[PET-OMAD-S (machine-learned potential)] In2Ga2P3Bi (Cmm2): lowest optical phonon frequency at Γ (imaginary shown as negative) = 41.93 1/cm, mean phonon thermal conductivity κph at a temperature of 300 K = 8.446 W m⁻¹ K⁻¹, orientation-averaged phonon thermal conductivity at 300 K for isotopically pure material = 8.517 W m⁻¹ K⁻¹
[r2SCAN] YZrIn (P63/mmc), on the lattice of ScZrIn: density of states within about 0.2 eV of the Fermi energy = 1.236 states/eV per atom, Drude plasma energy ħω_p averaged over directions = 3.752 eV, intraband plasma energy for polarisation parallel to the basal plane = 2.881 eV, Drude plasma energy ħω_p along the c axis = 5.061 eV, direction-averaged ρλ = 11.71 10⁻¹⁶ Ω m², product of resistivity and electron mean free path in the ab plane = 18.31 10⁻¹⁶ Ω m²
[optPBE-vdW] KRb3Sr4BiAs3 (I4mm): average volume per atom = 41.6 Å³ per atom
[PBEsol] IrPS (P213): calculated energy band gap = 1.61 eV
[HSE06] YGe2NbO8 (I-4): calculated energy band gap = 4.50 eV
[LDA] InAl3P4 (R3m): calculated Eg^dir = 1.795 eV
[PBEsol] Heusler TiCu2Al: enthalpy of formation = -0.33 eV/atom
[HSE06] Pt3Rh (Pm-3m), at 4 GPa: lowest optical phonon frequency at Γ (imaginary shown as negative) = 138.1 1/cm
[B3LYP] ZrCl3Br (Pmn21): calculated Eg^dir = 5.440 eV
[HSE03+SOC] MgSc2Ir (P4/mmm): average volume per atom = 20.7 Å³ per atom
[PBEsol] Ba2AuP (Fm-3m): lowest optical phonon frequency at Γ (imaginary shown as negative) = 63.81 1/cm, optical birefringence (extraordinary minus ordinary) = 0.000
[r²SCAN+rVV10] Ba3FeBi2O9 (P-3m1): net spin moment = 0.30 μ_B/atom
[MACE-MPA-0 (machine-learned potential)] AgInGeSe4 (I-4), +0.5% uniaxial strain along [001] (remark: without LO-TO splitting): highest optical phonon frequency at Γ = 233 1/cm
[r2SCAN] Sc5InAlN7 (R3m): enthalpy of formation = -1.71 eV/atom
[GW (G0W0 from r²SCAN)] Hg2Mg4SeTe5 (P3m1), +1.6% uniaxial strain along [11-20], other dimensions held: calculated energy band gap = 0.74 eV
[PBEsol] Ca4AsPF2 (Pmm2): K0 = 57 GPa